Computed values

An O atom (bonded to 4 In; 3.87 Å from the defect) at interstitial H (charge +1; as a hydroxyl; nearest metals In at 2.4 Å, In at 2.7 Å, In at 2.7 Å, In at 2.8 Å and In at 2.8 Å) in In$_2$O$_3$ in the amorphous phase was studied in r²SCAN (remark: not checked against measurements; a learned potential made the glass; without the cell's charged background, about 0.2 eV higher per unit of positive charge; with the core hole its sign may differ), where its initial-state O 1s binding-energy shift (relative to its element's mean in the defect-free film) equals -0.41 eV and its initial-state O 1s binding-energy shift (relative to the same atom without the defect) equals 0.27 eV. An O atom (bonded to 2 Ga and 1 Zn; 3.34 Å from the defect) at an O vacancy with one H 2.3 Å away (charge -1; as H on metal; the missing O was bonded to 2 In and 2 Zn; the metals nearest to the vacant site are Zn at 1.6 Å, In at 1.8 Å, Zn at 1.9 Å, In at 2.3 Å and Ga at 3.4 Å) in amorphous InGaZnO$_4$ generated with a cooling rate of 270 K/ps was studied in r²SCAN (remark: not checked against measurements; a learned potential made the glass; it may ionize in a larger cell; metals trap two of the electrons, and in HSE06 such forms are almost never as stable as charge +1; without the cell's charged background, about 0.2 eV higher per unit of positive charge; with the core hole its sign may differ), where its initial-state O 1s binding-energy shift (relative to its element's mean in the defect-free film) equals 0.02 eV and its initial-state O 1s binding-energy shift (relative to the same atom without the defect) equals -0.07 eV.